Computed values

amorphous-phase InGaZnO$_{4}$, O atom (neighbours Ga at 1.91 Å (which has 5 O), In at 2.16 Å (5 O), In at 2.17 Å (5 O), In at 2.22 Å (6 O)), defect-free, quenched sample 4, 1 eV broadening, energy scale calibrated to ZnO's measured peak by r²SCAN with a full core hole (remark: not checked against measurements; a learned potential made the glass) → peak cross-section of the O K-edge absorption (1st of 3 peaks) 1.16 Mb, peak cross-section of the O K-edge absorption (2nd of 3 peaks) 0.79 Mb, peak cross-section of the O K-edge absorption (3rd of 3 peaks) 0.50 Mb